DFT results

baddeleyite-type hafnium oxide, (Zr(Hf)–N(O)) defect complex, charge +2, spin 1/2, on the O site with 3 Hf at a mean 2.08 Å, about C1 symmetry, nucleus: Hf with 6 O at 2.05 to 2.23 Å and 1 N at 2.24 Å, 2.24 Å from the atom with the most spin
functional: PBEsol on HSE06 geometries
∫(ρ↑ − ρ↓) dV over the atom's Voronoi cell: -0.003 electrons